Calculated properties

Q: What does BEEF-vdW give for zinc substituting for copper (next to 4 Al and 10 Cu) in trigonal Ru2Cu7Al3 (P3m1) (with 3.57% zinc)?
A: The DOS within ~0.4 eV of EF is 0.524 states/eV per atom.

Task: estimate the SG4 result for the tetragonal Zr4CoPd (101) surface (P4/mcc) (thickness t = 8.2 Å) (remark: doubtful: it includes the strain energy of another functional's geometry).
Answer: E_surf 1.98 J/m^2

Task: estimate the PET-MAD-S 1.6 (machine-learned potential) result for cubic TiNbMo2 (Fm-3m).
Answer: average volume per atom 16.5 Å3/atom

Q: What does HSE12s give for the (11-20) surface of KCuSe (P63/mmc) (8.2 Å film)?
A: The calculated bandgap energy is 2.53 eV.

Task: estimate the HSE06 result for a neutral vacant nickel site in orthorhombic Ti2CoNiSi2 (Pmc21) (pure-element reservoirs, 24-atom supercell) (remark: doubtful: it includes the strain energy of another functional's geometry).
Answer: ΔEf 2.66 eV

Task: estimate the PBEsol result for rhombohedral Ag5Cu3 (R3m).
Answer: DOS within ~0.2 eV of EF 0.279 states/eV per atom, Voigt–Reuss–Hill shear modulus 36.94 GPa, Hill-averaged Young's modulus 101.3 GPa, c11 192.1 GPa, c12 107.1 GPa and c13 94.96 GPa

Q: What does vdW-DF give for a film, in (100) orientation, of HfAgZn (roughly 8 angstroms thick, using the ordered phase's crystallographic axes, outermost silver atoms replaced by palladium)?
A: The DOS within ~0.2 eV of EF is 0.731 states/eV per atom.

Task: estimate the HISS result for sodium substituting for calcium (8-fold site) in tetragonal Ca2Ir2GaSi (P4mm) (site fraction 1/8).
Answer: DOS within ~0.4 eV of EF 0.280 states/eV per atom

Task: estimate the r2SCAN result for potassium substituting for barium (10-fold site) in monoclinic Ba2V3O9 (P21) (site fraction 1/4).
Answer: ΔE_sub 3.75 eV

Task: estimate the WC result for the (11-20) surface of YZrN2 (R-3m) (13.2 Å film).
Answer: DOS within ~0.2 eV of EF 0.318 states/eV per atom

Q: What does r2SCAN give for a neutral vacant silicon site (site 2 of 2) in trigonal W2TiSi2C5 (P3m1) (supercell of 40 atoms) (remark: doubtful: the average over energy may be far from the value at the Fermi level itself, and can even change the other way)?
A: The DOS within ~0.4 eV of EF is 0.322 states/eV per atom.

Task: estimate the PET-OMat-S (machine-learned potential) result for monoclinic Ta3Fe3Co5Sn (Cm).
Answer: bulk modulus K 165 GPa

Task: estimate the r2SCAN+D3(BJ)-ATM result for a neutral vacant zirconium site in rhombohedral Zr2Ir3In2 (R-3m) (pure-element reservoirs, 28-atom supercell).
Answer: ΔEf 4.37 eV

Q: What does BLYP give for tetragonal Pt10PbGeP2 (I4/mmm) (remark: doubtful: it includes the strain energy of another functional's geometry)?
A: The E_mix (ref. Pt5PbP and Pt5GeP, both P4/mmm) is 11.71 meV atom⁻¹.

Q: What does PBEsol+SOC give for orthorhombic VAl2Fe (Fmmm)?
A: The DOS within ~0.4 eV of EF is 0.836 states/eV per atom, the maximum site-projected spin moment is 1.947 μ_B and the maximum absolute local orbital moment is 0.066 μ_B.

Task: estimate the HSE06 result for the hexagonal Mg3Y3RhPd2 (10-10) surface (P-62m) (thickness t = 12.6 Å).
Answer: DOS within ~0.2 eV of EF 0.558 states/eV per atom

Q: What does PBEsol give for a neutral vacant silicon site (next to 2 C) in monoclinic Ge3Si4C3 (Cm) (pure-element reservoirs, 30-atom supercell) (remark: doubtful: two programs disagree under PBEsol)?
A: The ΔEf is -0.30 eV.

Task: estimate the SevenNet-l3i5 (machine-learned potential) result for orthorhombic TaNiSi (Pnma).
Answer: bulk modulus K 212 GPa

Q: What does PBEsol give for P substituting for Se in Cd2HgSeTe2 (Cmc21) (1 in 6) (remark: doubtful: it relaxed to a cell whose proportions differ from the given one's by over 8%)?
A: The calculated HOMO-LUMO energy gap ΔEHL is 0.000 eV.

Task: estimate the r2SCAN result for monoclinic Ba2Ca2Au4BiSb3 (Cm).
Answer: average volume per atom 28.6 Å3/atom

Task: estimate the r2SCAN result for the neutral boron interstitial in orthorhombic Hf5In3 (Cmmm) (Hf-rich environment, 32 atoms per supercell).
Answer: ΔEf -0.65 eV

Task: estimate the r2SCAN result for the rhombohedral MgMn2F6 (0001) surface (R-3) (thickness t = 15.2 Å) (remark: doubtful: the cell's symmetry or starting geometry may have kept it from a lower structure).
Answer: E_surf 0.44 J/m^2

Q: What does HSE06 give for WC-type VN?
A: The calculated bandgap energy is 0.00 eV.
In the lab, VN (NaCl type, Fm-3m) shows a band gap of 0 eV (a metal, no gap).

Q: What does PBEsol give for the tetragonal TiPd2Sn (100) surface (I4/mmm) (thickness t = 8.5 Å)?
A: The E_surf is 1.67 J/m^2.